Computed values

crystal; symmetry; functional; result
Li3Cu3Ni2O8; R-3m; r2SCAN+U; E_f -1.2 eV per atom
Ba1 Hf1 Sn1 Te5; P1, triclinic; r²SCAN; "crystal density 6.04 g/cc; energy relative to competing phases 87 meV per atom; atomisation energy per atom 3.78 eV per atom; Fermi-level density of states 0.32 per eV per atom"
Ga2 Mn1 O2 Ru3 Zr6; R-3m, rhombohedral; GGA-PBEsol; "maximum magnetic moment on an individual atom 1.75 μ_B; magnetisation μ0M 0.07 T; magnitude of the spin polarization at the Fermi level 13 %; min(E_non-FM) − EFM 9 meV per magnetic atom"
N4 Si2 Ti1; P4122, tetragonal; r²SCAN; "crystal density 4.18 g/cc; energy relative to competing phases 252 meV per atom; atomisation energy per atom 5.91 eV per atom"